Calculated properties

- MoCl4 + SiH3 → MoCl3 + SiH3Cl (abstraction, gas phase): ωB97X-D3(BJ) activation entropy at 298 K and 1 bar (from separated reactants, quartet path) -154.4 J/(mol K), zero-point contribution to the activation enthalpy (from separated reactants, quartet path) 12.1 kJ/mol
- gas-phase reaction Si(OCH3)3(CH2CH2CH3) + B(OH)(OSiH3)2 → Si(OCH3)2(CH2CH2CH3)(OB(OSiH3)2) + CH3OH, second reactant: a molecular model of boron's hydroxyl; surface modeled: silica: ωB97X-D3(BJ) molar activation entropy from infinitely separated reactants along the singlet reaction path at 1 bar and 298 K -209.0 J/(mol K), ZPE(TS) − ΣZPE(isolated reactants) for the singlet path -0.2 kJ/mol
- silylation channel of the gas-phase TiI4 + SiHCl3 reaction leading to Ti(SiCl3)I3 + HI: ωB97X-D3(BJ) molar activation entropy from infinitely separated reactants along the singlet reaction path at 1 bar and 298 K -151.6 J/(mol K), ZPE(TS) − ΣZPE(isolated reactants) for the singlet path -7.8 kJ/mol
- gas-phase protolysis NiCp2 + HCOOH → Ni(HCOO)Cp + CpH: ωB97X-D3(BJ) triplet-path activation entropy from the free reactants (298 K, 1 bar) -148.4 J/(mol K), vibrational zero-point energy of the triplet transition state relative to that of the isolated reactants -11.4 kJ/mol
- ligand exchange between Zn(CH3)2 and SiH3N(CH3)2 to give Zn(N(CH3)2)(CH3) and SiH3CH3 in the gas phase: ωB97X-D3(BJ) molar activation entropy from infinitely separated reactants along the singlet reaction path at 1 bar and 298 K -182.9 J/(mol K), ZPE(TS) − ΣZPE(isolated reactants) for the singlet path 7.1 kJ/mol
- the gas-phase reaction Hf(CH3)2Cp2 + Si(NH2)4 → Hf(NHSi(NH2)3)(CH3)2Cp + CpH, second reactant: a molecular model of an amino group; surface modeled: silicon nitride: ωB97X-D3(BJ) (remark: another of the model's groups binds in the highest saddle, which may lie too low) molar activation entropy from infinitely separated reactants along the singlet reaction path at 1 bar and 298 K -190.3 J/(mol K), ZPE(TS) − ΣZPE(isolated reactants) for the singlet path -8.2 kJ/mol
- silylation channel of the gas-phase SiCl4 + SiH2Cl2 reaction leading to SiHCl2SiCl3 + HCl: ωB97X-D3(BJ) molar activation entropy from infinitely separated reactants along the singlet reaction path at 1 bar and 298 K -148.7 J/(mol K), ZPE(TS) − ΣZPE(isolated reactants) for the singlet path -5.3 kJ/mol
- gas-phase reaction RuO4 + SiF(OSiH3)3 → RuO3(OSi(OSiH3)3)F, second reactant: a molecular model of a fluoride; surface modeled: silica: ωB97X-D3(BJ) molar activation entropy from infinitely separated reactants along the singlet reaction path at 1 bar and 298 K -182.5 J/(mol K), ZPE(TS) − ΣZPE(isolated reactants) for the singlet path 3.6 kJ/mol